DFT results

crystal; functional; remark; thermochemical threshold energy at 0 K [eV]
gas-phase dissociative electron attachment e⁻ + YCp2H → YCpH⁻ + Cp; B2GP-PLYP-D3(BJ)//ωB97X-D3(BJ); not checked against measurements; 4.12
gas-phase ion-pair formation e⁻ + SnMe3(NiPr2) → SnMe3⁻ + NiPr2⁺ (rearranged) + e⁻; B2GP-PLYP-D3(BJ)//ωB97X-D3(BJ); not checked against measurements; 5.74
gas-phase dissociative electron attachment e⁻ + La(NH2)(NMe2)2 → La(NMe2)2⁻ + NH2; B2GP-PLYP-D3(BJ)//ωB97X-D3(BJ); not checked against measurements; 3.36
gas-phase ion-pair formation e⁻ + Zr(OMe)3(OSiMe3) → Zr(OMe)3⁺ + OSiMe3⁻ + e⁻; B2GP-PLYP-D3(BJ)//ωB97X-D3(BJ); not checked against measurements; 8.68